Computed values

We ran a calculation of effective masses (r2SCAN on HSE06's structure, without spin-orbit coupling) on xenotime-type scandium orthoarsenate and found that its mean hole mass is 2.71 mₑ, its density-of-states mass of the electrons is 0.59 mₑ, its electron mass in the lightest direction is 0.59 mₑ, its electron mass in the heaviest direction is 0.63 mₑ, its electrons' distance to the next band at their edge is 0.88 eV and its density-of-states mass of the holes is 4.11 mₑ. We ran r2SCAN, averaged at 300 K on Rb₃AuSn₄ in Pmmn and found that its mean hole mass is 0.482 mₑ. We ran r2SCAN+rVV10, averaged at 300 K on manganic chloride (MnCl₃) in Cc and found that its mean hole mass is 3.55 mₑ. When Tl₅S₂I in P4/mbm is calculated with r2SCAN+rVV10, averaged at 300 K, the mean hole mass is 0.35 mₑ. When Li₄AgCl₅ in C2/m is calculated with r2SCAN+rVV10, averaged at 300 K, the mean hole mass is 3.30 mₑ. When alpha-cadmium indium selenide is calculated with r2SCAN+rVV10, averaged at 300 K, the mean hole mass is 0.93 mₑ. We ran a calculation of effective masses (r2SCAN on HSE06's structure, without spin-orbit coupling) on Sr2GeO4 in I4/mmm and found that its mean hole mass is 1.76 mₑ, its density-of-states mass of the electrons is 0.42 mₑ, its electron mass in the lightest direction is 0.39 mₑ, its electron mass in the heaviest direction is 0.51 mₑ, its electrons' distance to the next band at their edge is 2.35 eV and its density-of-states mass of the holes is 3.45 mₑ. When SrIn2Se2 in R-3m is calculated with r2SCAN+rVV10, averaged at 300 K, the mean hole mass is 0.43 mₑ. We ran r2SCAN, averaged at 300 K on Ag₃HgAsO₄ in P1 and found that its mean hole mass is 1.46 mₑ. We ran r2SCAN+rVV10, averaged at 300 K on Ag2Cd5In4Se12 in I222 and found that its mean hole mass is 1.08 mₑ. When LiGe₂N₃ in Cmc2₁ is calculated with r2SCAN, averaged at 300 K, the mean hole mass is 2.27 mₑ. We ran r2SCAN, averaged at 300 K on α-gallium oxide hydroxide in Pnma and found that its mean hole mass is 1.62 mₑ.